Calculated properties

W-Pt compound WPt in Pmma
functional: PBEsol
intrinsic resistivity at 300 K: 17.6 μΩ cm

Ti-Cu-Ga compound TiCu2Ga in F-43m
functional: PBEsol
intrinsic resistivity at 300 K: 25.1 μΩ cm

BaRhAu2 in R-3m
functional: PBEsol
intrinsic resistivity at 300 K: 28.4 μΩ cm

Zr2GaC in P63/mmc
functional: PBEsol
intrinsic resistivity at 300 K: 24.9 μΩ cm

Ti-Nb-Ga compound TiNbGa6 in P4/mmm, keeping the TiNbAl6 lattice
functional: PBEsol
intrinsic resistivity at 300 K: 21.5 μΩ cm

Ba-Pd-Zn compound BaPd2Zn in R-3m
functional: PBEsol
intrinsic resistivity at 300 K: 12.4 μΩ cm

As2 La3 S1 in P-3m1
functional: r²SCAN
intrinsic resistivity at 300 K: 25.0 μΩ cm

Cd-Y-Zn compound CdYZn4 in P6/mmm
functional: PBEsol
intrinsic resistivity at 300 K: 26.4 μΩ cm